{"compound": "rhodium", "space_group": "Fm3̄m", "system": "(1 1 1) facet, film thickness 10.9 Å", "method": "r2SCAN", "average DOS within approximately ±0.2 eV of the Fermi level [states/eV per atom]": 1.512}
{"compound": "In6SbAs2P3", "space_group": "P31m", "method": "GFN1-xTB (tight binding)", "bulk elastic modulus [GPa]": 59}
{"compound": "Si₅C", "space_group": "C2/m", "system": "V_Si⁰ defect (site 4 of 5), 24-atom host supercell", "method": "PBE", "average nearest-neighbor outward relaxation at the defect site [angstrom]": -0.490, "largest displacement of a host atom [angstrom]": 1.607}
{"compound": "Ca2Mg4As3N", "space_group": "Cm", "method": "PBE", "polycrystalline P-wave velocity [km/s]": 5.237, "transverse elastic wave velocity in the polycrystal [km/s]": 3.071, "θ_D from the mean sound velocity [K]": 364.8}
{"compound": "MgCdSe₂", "space_group": "P6₃mc", "system": "(101̄0) facet, film thickness 11.2 Å", "method": "HSE06@PBE", "ionization energy [eV]": 6.35}
{"compound": "Tl2O", "system": "N substituting for O in a sheet, 25% N", "method": "rSCAN", "net spin magnetization integrated over the cell [μB]": 1, "maximum local spin moment [μB]": 0.494}
{"compound": "antimony telluride", "space_group": "R3̄m", "system": "freestanding sheet, thickness of 2 layers", "method": "LDA", "computed energy gap [eV]": 0.35, "expt.": "bulk Sb2Te3 (R-3m): band gap = 0.3 eV (300 K)"}
{"compound": "Pb₃Si₅", "space_group": "Pmm2", "system": "B_Si defect (site 2 of 5), 1 of 20 replaced", "method": "r2SCAN", "average DOS within approximately ±0.4 eV of the Fermi level [states/eV per atom]": 0.207}
{"compound": "BiPd", "space_group": "P6₃/mmc", "system": "(101̄0) facet, film thickness 11.2 Å", "method": "PBE", "average DOS within approximately ±0.2 eV of the Fermi level [states/eV per atom]": 0.690}
{"compound": "H₄MnO₂Cl₂", "space_group": "C2/m", "method": "TPSS", "computed energy gap [eV]": 2.26}
{"compound": "TaWS₃Se", "system": "Br_Se defect in a sheet, x_Br = 25%", "method": "LDA", "average DOS within approximately ±0.4 eV of the Fermi level [states/eV per atom]": 0.388}
{"compound": "VMo₃Te₈", "space_group": "Pm", "system": "P_Te defect (site 4 of 8), 1 of 16 replaced", "method": "rVV10", "average DOS within approximately ±0.4 eV of the Fermi level [states/eV per atom]": 0.476}
{"compound": "monoclinic hafnium oxide", "system": "(0 0 1) facet, film thickness 7.8 Å", "method": "PBE", "remark": "doubtful: the cells may differ in a second way, such as a distortion that only some of them made, so their differences needn't come from the stated change", "CBM depth below vacuum [eV]": 2.86, "expt.": "HfO2 (phase not stated): electron affinity = 2.7 eV"}
{"compound": "ZrPbSi₃Ge₅", "space_group": "Imm2", "method": "MACE-MPA-0 (machine-learned potential)", "highest Γ-point phonon frequency of the simulation cell [cm^-1]": 311.9}
{"compound": "NiCuSb2", "space_group": "P-3m1", "system": "(11-20) surface, 8.1 Å film", "method": "LDA", "computed energy gap [eV]": 0.00}
{"compound": "gamma-CuI", "space_group": "F-43m", "system": "(110) surface, 6.3 Å film", "method": "PBE+D3(BJ)", "CBM depth below vacuum [eV]": 4.02, "expt.": "CuI (F-43m): electron affinity = 2.1 eV"}
{"compound": "BaSrRh₄Ge₄", "space_group": "C2/m", "method": "MACE-MPA-0 (machine-learned potential)", "atomic volume [A^3/atom]": 20.9}
{"compound": "GeSi5N8", "space_group": "Pm", "system": "neutral N vacancy (site 8 of 8), 28-atom cell", "method": "r2SCAN", "remark": "doubtful: the k-mesh, or the interpolation on it, may be too coarse", "net spin magnetization integrated over the cell [μB]": 0.499}
{"compound": "Ag₂ZnSiSe₄", "space_group": "I4̄", "method": "optB88-vdW", "electron effective mass [m0]": 0.09}
{"compound": "rutile (titanium dioxide)", "system": "(1 0 0) facet, film thickness 11.5 Å", "method": "HSEsol", "computed energy gap [eV]": 3.62, "expt.": "bulk TiO2 (rutile, P42/mnm): band gap = 3.03 eV (bulk)"}
{"compound": "Sn₃SiGe₂C₂", "space_group": "Cmm2", "method": "PET-OMat-S (machine-learned potential)", "ΔH_f [eV/atom]": 0.53}
{"compound": "GeSiC", "space_group": "Imm2", "system": "(0 1 0) facet, film thickness 3.4 Å", "method": "PBE+D3(BJ)", "specific surface energy [J m-2]": 1.08}
{"compound": "InGaNAs", "system": "(112̄0) surface slab, with a thickness of about 7 Å, orientation given in the ordered crystal's own axes", "method": "LDA", "CBM depth below vacuum [eV]": 4.53}
{"compound": "Ga₃P₂As", "space_group": "P3m1", "system": "V_Ga⁰ defect (next to 1 As and 3 P), 24-atom cell, chemical potentials of the pure elements", "method": "PBEsol", "remark": "doubtful", "formation energy [eV]": 3.71}